Relaxed structures from a DFT study of Y on Hf's site in a stack of monoclinic HfO2(010) between Mo(110) electrodes

They can include metastable forms and reference structures, such as a clean host or a free molecule. Learned potentials proposed many of the starting structures, and made any amorphous part.

A periodic cell (Hf55Mo75O112Y), relaxed in r2SCAN:
243
Lattice="10.59 0 0 -1.6816 10.0883 0 0.6864 0.2743 29.7696" pbc="T T T"
Mo 1.206 3.642 0.021
Mo 6.772 7.678 0.012
Mo 9.114 2.954 0.057
Mo 6.643 5.067 0.141
Mo 1.363 6.379 0.104
Mo 1.675 8.963 0.062
Mo 8.976 0.267 0.163
Mo 4.911 0.656 2.138
Mo 5.119 3.339 2.149
Mo 2.688 5.368 2.145
Mo 7.564 1.299 2.162
Mo -0.244 1.993 2.231
Mo 2.413 2.669 2.188
Mo 7.87 4.028 2.169
Mo -0.069 4.677 2.2
Mo 5.361 6.013 2.173
Mo 8.117 6.748 2.193
Mo 0.217 7.337 2.189
Mo 2.978 8.052 2.151
Mo 5.657 8.716 2.163
Mo 8.399 9.408 2.193
Mo 0.5 10.062 2.167
Mo 8.814 0.316 4.39
Mo 0.926 0.99 4.378
Mo 3.646 1.666 4.352
Mo 6.363 2.351 4.355
Mo 9.055 3.012 4.397
Mo 1.196 3.69 4.38
Mo 3.904 4.368 4.359
Mo 6.614 5.047 4.389
Mo 9.331 5.697 4.404
Mo 1.453 6.369 4.388
Mo 4.163 7.048 4.387
Mo 6.882 7.717 4.369
Mo -1.002 8.395 4.422
Mo 1.717 9.063 4.367
Mo 4.411 9.732 4.404
Mo 2.439 2.73 6.524
Mo 5.129 3.376 6.549
Mo 4.873 0.655 6.568
Mo 7.592 1.329 6.563
Mo 10.275 2.015 6.623
Mo 7.854 4.061 6.608
Mo -0.046 4.713 6.626
Mo 2.674 5.386 6.588
Mo 5.408 6.074 6.599
Mo 0.228 7.406 6.583
Mo 2.899 8.063 6.625
Mo 5.614 8.739 6.634
Mo 8.326 9.406 6.61
Mo 0.481 10.104 6.585
Mo 8.081 6.725 6.661
Mo 6.402 2.359 8.531
Mo 0.942 1.062 8.636
Mo 3.591 1.84 8.722
Mo 9.508 5.727 8.748
Mo 4.056 7.075 8.721
Mo 1.6 9.192 8.672
Mo 8.676 0.271 8.815
Mo 9.044 2.989 8.833
Mo 1.372 3.621 8.763
Mo 3.956 4.425 8.803
Mo 6.492 5.069 8.827
Mo -0.971 8.461 8.809
Mo 1.432 6.305 8.915
Mo 7.051 7.71 8.875
Mo 4.509 9.737 8.893
O 4.302 0.465 10.063
O 7.09 3.517 10.216
O 9.616 4.31 10.397
O 9.056 1.52 10.538
O 3.91 8.373 10.483
O 0.483 9.078 10.488
O 7.033 6.21 10.553
O 1.454 6.447 10.978
Y 5.371 2.459 11.33
Hf 0.097 2.611 11.292
Hf 5.351 7.188 11.285
Hf -0.336 7.385 11.396
Hf 2.685 4.921 11.622
Hf 8.031 4.7 11.76
Hf 2.217 9.487 11.808
Hf 7.446 9.909 11.765
O 0.244 0.824 12.298
O 4.439 5.804 12.344
O 5.434 0.631 12.434
O 1.385 3.511 12.628
O 9.656 5.839 12.55
O 6.049 8.517 12.686
O 4.001 3.436 12.837
O 8.672 8.461 12.751
O 9.336 3.357 12.86
O 6.709 3.471 12.854
O 0.729 8.356 12.919
O 2.865 0.764 13.09
O 7.061 5.939 13.121
O 3.333 8.329 13.076
O 8.107 0.826 13.197
O 1.98 5.776 13.412
Hf -0.533 9.811 13.828
Hf 0.199 4.803 13.927
Hf 5.419 4.794 13.901
Hf 4.707 9.772 13.91
Hf 2.813 2.494 14.265
Hf 8.074 2.531 14.342
Hf 7.313 7.58 14.308
Hf 2.015 7.527 14.441
O 1.053 1.48 14.883
O 5.479 6.569 14.946
O 6.354 1.463 14.986
O 0.206 6.51 15.045
O 8.726 8.957 15.309
O 1.58 3.872 15.428
O 4.21 3.909 15.378
O 9.513 3.915 15.375
O 6.104 8.944 15.42
O 6.847 3.94 15.45
O 0.762 8.981 15.471
O 3.445 8.975 15.481
O 3.701 1.479 15.797
O 9.01 1.481 15.82
O 8.15 6.519 15.803
O 2.873 6.522 15.955
Hf 0.173 2.518 16.453
Hf 5.451 2.527 16.479
Hf -0.682 7.597 16.492
Hf 4.64 7.558 16.521
Hf 2.869 4.749 16.937
Hf 8.16 4.787 16.922
Hf 2.046 9.836 16.933
Hf 7.339 9.839 16.907
O 10.793 0.77 17.519
O 5.461 0.808 17.588
O 4.647 5.796 17.567
O 9.898 5.841 17.575
O 1.44 3.397 17.948
O 6.742 3.401 17.957
O 9.394 3.388 18.013
O 0.613 8.444 17.968
O 8.54 8.445 18.015
O 5.902 8.457 17.959
O 4.095 3.383 18.055
O 3.262 8.447 18.083
O 2.83 0.794 18.445
O 8.122 0.786 18.421
O 7.269 5.838 18.431
O 1.994 5.816 18.463
Hf 0.219 4.803 19.067
Hf 5.52 4.79 19.09
Hf -0.612 9.845 19.069
Hf 4.671 9.843 19.088
Hf 2.8 2.539 19.523
Hf 8.106 2.541 19.493
Hf 1.959 7.577 19.52
Hf 7.249 7.583 19.503
O 1.036 1.511 20.124
O 0.19 6.556 20.139
O 6.344 1.506 20.16
O 5.483 6.554 20.15
O 9.517 3.943 20.52
O 8.672 8.976 20.513
O 1.585 3.94 20.633
O 4.23 3.942 20.573
O 6.883 3.935 20.624
O 0.731 8.981 20.632
O 3.382 8.986 20.575
O 6.025 8.97 20.638
O 8.995 1.508 21.002
O 8.126 6.551 21.028
O 3.679 1.524 21.056
O 2.832 6.558 21.067
Hf 0.163 2.57 21.653
Hf 5.464 2.557 21.67
Hf -0.707 7.603 21.655
Hf 4.597 7.583 21.688
Hf 2.884 4.813 22.127
Hf 8.161 4.805 22.097
Hf 2.015 9.846 22.102
Hf 7.304 9.855 22.076
O 5.464 0.814 22.741
O 10.773 0.79 22.679
O 4.659 5.83 22.747
O 9.937 5.831 22.692
O 6.765 3.415 23.133
O 9.401 3.392 23.136
O 1.482 3.45 23.135
O 0.557 8.489 23.143
O 8.495 8.447 23.166
O 3.206 8.466 23.244
O 5.841 8.466 23.175
O 4.128 3.429 23.269
O 8.108 0.767 23.608
O 2.889 0.764 23.684
O 7.302 5.849 23.674
O 2.033 5.868 23.693
Hf 0.225 4.857 24.232
Hf -0.699 9.88 24.241
Hf 5.548 4.804 24.302
Hf 4.6 9.879 24.268
Hf 2.853 2.541 24.683
Hf 8.177 2.534 24.653
Hf 1.855 7.643 24.71
Hf 7.192 7.638 24.681
O 1.08 1.584 25.166
O 0.092 6.63 25.244
O 5.412 6.574 25.35
O 6.426 1.477 25.375
O 9.533 3.988 25.566
O 8.525 9.055 25.632
O 6.945 3.869 25.776
O 4.324 4.025 25.848
O 3.234 9.052 25.774
O 1.627 3.921 25.895
O 0.566 8.973 25.87
O 5.881 8.97 25.884
O 9.252 1.482 26.092
O 3.879 1.667 26.239
O 2.688 6.644 26.334
O 7.989 6.681 26.309
Hf 4.449 7.654 26.793
Hf 0.347 2.558 26.888
Hf 9.73 7.689 26.862
Hf 5.689 2.555 26.994
Hf 8.299 4.825 27.147
Hf 2.968 4.846 27.198
Hf 1.559 10.136 27.236
Hf 6.976 10.059 27.216
O 1.511 1.033 27.609
O 10.04 5.837 27.63
O 7.225 1.352 27.928
O 9.352 3.266 27.919
O 4.529 6.009 28.063
O 6.654 4.132 28.27
O 8.503 9.104 28.301
O 4.951 0.419 28.376
Mo 1.692 1.335 29.638
Mo 10.035 6.065 29.617
Mo 5.023 10.038 29.559
Mo 4.538 4.549 29.68
Mo 4.957 7.354 29.705
Mo -0.307 8.619 29.678
Mo 4.328 1.944 29.761
Mo 7.146 2.556 29.755

A periodic cell (Hf55Mo75O112Y), relaxed in r2SCAN:
243
Lattice="10.59 0 0 -1.6816 10.0883 0 0.6864 0.2743 29.7696" pbc="T T T"
Mo 1.203 3.602 0.018
Mo 6.767 7.634 0.011
Mo 9.1 2.906 0.055
Mo 6.642 5.025 0.145
Mo 1.353 6.332 0.107
Mo 1.652 8.914 0.064
Mo 8.965 0.22 0.161
Mo 4.907 0.603 2.132
Mo 5.118 3.285 2.144
Mo 2.683 5.311 2.144
Mo 2.973 8.001 2.147
Mo 7.561 1.252 2.158
Mo -0.25 1.938 2.231
Mo 2.41 2.612 2.185
Mo 7.867 3.976 2.174
Mo -0.081 4.62 2.191
Mo 5.354 5.959 2.173
Mo 8.11 6.697 2.2
Mo 0.205 7.282 2.193
Mo 5.654 8.666 2.159
Mo 8.394 9.36 2.2
Mo 0.493 10.006 2.167
Mo 8.81 0.259 4.4
Mo 0.928 0.935 4.395
Mo 3.643 1.607 4.354
Mo 6.36 2.292 4.358
Mo 9.056 2.956 4.398
Mo 1.187 3.626 4.388
Mo 3.897 4.303 4.357
Mo 6.612 4.984 4.394
Mo 9.324 5.639 4.414
Mo 1.437 6.299 4.373
Mo 4.164 6.994 4.373
Mo 6.883 7.657 4.37
Mo -1.009 8.337 4.43
Mo 1.708 9 4.351
Mo 4.418 9.682 4.388
Mo 2.908 7.97 6.532
Mo 4.863 0.569 6.555
Mo 7.602 1.292 6.57
Mo 10.272 1.942 6.627
Mo 2.444 2.643 6.551
Mo 5.124 3.295 6.561
Mo 7.85 3.998 6.62
Mo -0.052 4.643 6.616
Mo 2.664 5.304 6.56
Mo 5.405 6.001 6.593
Mo 0.229 7.344 6.595
Mo 5.629 8.674 6.629
Mo 8.329 9.339 6.633
Mo 0.483 10.037 6.597
Mo 8.066 6.665 6.688
Mo 0.976 0.977 8.649
Mo 6.327 2.248 8.575
Mo 1.3 3.578 8.724
Mo 3.994 7.023 8.656
Mo 1.686 8.976 8.659
Mo 8.698 0.23 8.824
Mo 3.672 1.665 8.822
Mo 3.888 4.349 8.756
Mo 9.466 5.666 8.759
Mo -0.986 8.358 8.825
Mo 4.497 9.719 8.75
Mo 9.016 2.935 8.852
Mo 6.408 5.051 8.869
Mo 1.398 6.206 8.919
Mo 6.97 7.64 8.927
O 7.079 3.492 10.182
O 3.464 8.574 10.249
O 9.554 4.282 10.4
O 0.489 9.099 10.408
O 9.05 1.486 10.549
O 6.7 6.263 10.674
O 3.558 1.327 10.751
O 1.446 6.424 10.97
Hf 0.043 2.631 11.341
Hf 5.002 7.447 11.281
Y 5.331 2.531 11.368
Hf -0.298 7.41 11.407
Hf 2.69 4.923 11.638
Hf 7.959 4.812 11.705
Hf 2.117 9.702 11.766
Hf 7.469 9.886 11.777
O 5.539 0.614 12.313
O 0.292 0.819 12.271
O 4.456 5.842 12.299
O 9.656 5.856 12.489
O 1.371 3.532 12.631
O 6.056 8.527 12.669
O 6.706 3.536 12.843
O 8.685 8.475 12.794
O 9.323 3.394 12.855
O 3.968 3.508 12.879
O 3.393 8.325 12.939
O 0.748 8.45 12.882
O 8.159 0.833 13.226
O 2.906 0.779 13.296
O 7.156 5.916 13.257
O 1.974 5.809 13.401
Hf 0.172 4.847 13.916
Hf 5.421 4.856 13.903
Hf 4.713 9.815 13.88
Hf -0.539 9.858 13.885
Hf 2.793 2.56 14.308
Hf 8.059 2.58 14.32
Hf 7.311 7.612 14.317
Hf 2.033 7.585 14.376
O 0.998 1.549 14.885
O 6.3 1.521 14.919
O 5.444 6.633 14.923
O 0.179 6.583 14.983
O 8.716 9.008 15.339
O 1.548 3.939 15.44
O 4.202 3.965 15.39
O 9.489 3.967 15.366
O 3.418 9.017 15.41
O 6.083 8.993 15.422
O 6.829 3.974 15.461
O 0.757 9.008 15.474
O 8.96 1.542 15.847
O 8.127 6.581 15.85
O 3.661 1.554 15.864
O 2.841 6.581 15.938
Hf 0.142 2.57 16.465
Hf 5.443 2.567 16.475
Hf -0.681 7.624 16.493
Hf 4.618 7.61 16.508
Hf 2.859 4.805 16.931
Hf 8.145 4.824 16.919
Hf 2.034 9.877 16.925
Hf 7.328 9.878 16.903
O 10.784 0.813 17.518
O 5.478 0.827 17.555
O 4.642 5.847 17.553
O 9.913 5.864 17.556
O 1.434 3.434 17.951
O 6.732 3.432 17.961
O 9.381 3.429 18.02
O 0.605 8.479 17.97
O 5.895 8.489 17.955
O 8.537 8.484 18.024
O 4.089 3.431 18.058
O 3.251 8.487 18.064
O 8.121 0.813 18.438
O 7.268 5.865 18.443
O 2.832 0.817 18.457
O 1.992 5.853 18.469
Hf 0.213 4.834 19.07
Hf 5.508 4.825 19.085
Hf -0.625 9.877 19.067
Hf 4.666 9.874 19.082
Hf 2.792 2.573 19.517
Hf 8.094 2.573 19.495
Hf 1.95 7.614 19.517
Hf 7.241 7.617 19.5
O 1.023 1.544 20.119
O 6.325 1.537 20.15
O 0.179 6.589 20.134
O 5.468 6.587 20.144
O 9.508 3.97 20.522
O 8.663 9.005 20.519
O 1.574 3.97 20.634
O 4.22 3.97 20.572
O 6.869 3.965 20.626
O 0.719 9.011 20.635
O 3.371 9.011 20.564
O 6.014 8.999 20.639
O 8.979 1.538 21.011
O 8.113 6.581 21.031
O 3.664 1.553 21.06
O 2.818 6.587 21.069
Hf 0.154 2.592 21.652
Hf 5.453 2.581 21.667
Hf -0.716 7.627 21.655
Hf 4.586 7.607 21.685
Hf 2.874 4.837 22.124
Hf 8.152 4.83 22.094
Hf 2.006 9.872 22.099
Hf 7.296 9.878 22.074
O 5.46 0.831 22.734
O 10.768 0.811 22.678
O 4.651 5.852 22.744
O 9.931 5.852 22.69
O 6.757 3.434 23.131
O 9.392 3.415 23.137
O 1.475 3.466 23.135
O 0.549 8.506 23.145
O 3.195 8.487 23.24
O 5.833 8.482 23.175
O 8.486 8.469 23.171
O 4.119 3.449 23.265
O 8.101 0.782 23.611
O 2.883 0.78 23.688
O 2.024 5.883 23.695
O 7.293 5.867 23.674
Hf 0.214 4.87 24.231
Hf -0.709 9.894 24.241
Hf 5.538 4.82 24.296
Hf 4.59 9.892 24.264
Hf 8.167 2.549 24.649
Hf 2.845 2.559 24.681
Hf 1.848 7.657 24.708
Hf 7.183 7.653 24.682
O 1.072 1.597 25.165
O 0.085 6.64 25.245
O 6.41 1.497 25.362
O 5.403 6.585 25.351
O 9.523 3.997 25.569
O 8.516 9.065 25.639
O 6.932 3.884 25.776
O 4.308 4.031 25.838
O 3.226 9.058 25.772
O 1.614 3.93 25.895
O 0.555 8.98 25.87
O 5.869 8.981 25.887
O 9.238 1.489 26.09
O 3.871 1.673 26.245
O 2.679 6.654 26.337
O 7.982 6.685 26.308
Hf 4.441 7.658 26.797
Hf 0.335 2.562 26.887
Hf 9.724 7.686 26.863
Hf 5.683 2.564 26.985
Hf 8.286 4.829 27.15
Hf 2.957 4.852 27.194
Hf 1.546 10.144 27.231
Hf 6.98 10.06 27.214
O 1.487 1.022 27.603
O 10.032 5.829 27.627
O 7.193 1.324 27.915
O 9.333 3.26 27.919
O 4.527 5.994 28.055
O 6.643 4.108 28.275
O 8.494 9.07 28.304
O 4.936 0.351 28.388
Mo 1.68 1.299 29.632
Mo 10.025 6.027 29.617
Mo 5.01 9.997 29.553
Mo 4.531 4.503 29.668
Mo 4.951 7.309 29.708
Mo -0.32 8.583 29.689
Mo 4.316 1.899 29.76
Mo 7.136 2.51 29.751
